DFT results

formula	space group	functional	result
Ca₂SnS	R3̄m, no. 166	r2SCAN+rVV10	electric field gradient (EFG) Vzz at sulfur nuclei 0.97 ×10²¹ V/m²; electric field gradient asymmetry η at the sulfur nucleus 0.00; S quadrupolar coupling magnitude 1.62 MHz; S NQR frequency ν_NQR (highest line) 0.812 MHz
AgMnTe₂	Ibam, no. 72	r2SCAN+rVV10	electric field gradient (EFG) Vzz at tellurium nuclei -6.25 ×10²¹ V/m²; electric field gradient asymmetry η at the tellurium nucleus 0.93
Ra2SrF6	Immm	r2SCAN	electric field gradient (EFG) Vzz at radium nuclei -6.08 ×10²¹ V/m²; electric field gradient asymmetry η at the radium nucleus 0.00; electric field gradient (EFG) Vzz at strontium nuclei -1.73 ×10²¹ V/m²; electric field gradient asymmetry η at the strontium nucleus 0.37; Sr quadrupolar coupling magnitude 12.8 MHz; Sr NQR frequency ν_NQR (highest line) 2.10 MHz
Fe2Rh3Pd	P4/mmm	r2SCAN	electric field gradient (EFG) Vzz at iron nuclei 0.91 ×10²¹ V/m²; electric field gradient asymmetry η at the iron nucleus 0.00; electric field gradient (EFG) Vzz at palladium nuclei -1.38 ×10²¹ V/m²; electric field gradient asymmetry η at the palladium nucleus 0.00; Pd quadrupolar coupling magnitude 22.1 MHz; Pd NQR frequency ν_NQR (highest line) 6.62 MHz